DFT (PBEsol) gives BaLa8Ir4 (C2/m) a minimum nearest-neighbour distance of 2.838 Å.
DFT (r2SCAN) gives monoclinic Ge2 Sb2 Se1 Te4 (No. 8) a minimum nearest-neighbour distance of 2.584 Å.
hybrid DFT (HSE06) gives monoclinic Ba1 I2 O6 (No. 15) a minimum nearest-neighbour distance of 1.799 Å.
hybrid DFT (HSE06) predicts that monoclinic Ag1 In1 Se3 Zn1 (No. 8) has a minimum nearest-neighbour distance of 2.428 Å.
DFT (r2SCAN) predicts that La3Pd2Sn4 (C2/m) has a minimum nearest-neighbour distance of 2.712 Å.
DFT (PBEsol) predicts that CoCu7 (P21/m) has a minimum nearest-neighbour distance of 2.484 Å.
DFT (PBEsol) gives CoPTe (P21/c) a minimum nearest-neighbour distance of 2.222 Å.
hybrid DFT (HSE06) gives Bi2InO4F (C2/m) a minimum nearest-neighbour distance of 2.202 Å.
DFT (PBEsol) predicts that sanguite (KCuCl3) (No. 14) (remark: not the ground state) has a minimum nearest-neighbour distance of 2.240 Å.
DFT (r2SCAN) gives monoclinic Au2 Ni4 Sn7 (No. 12) a minimum nearest-neighbour distance of 2.587 Å.
DFT (r2SCAN) predicts that monoclinic Cu1 Fe1 Zr3 (No. 12) has a minimum nearest-neighbour distance of 2.296 Å.
DFT (r2SCAN) predicts that TlFeSe2 (C2/m) (remark: not the ground state; doubtful) has a minimum nearest-neighbour distance of 2.239 Å.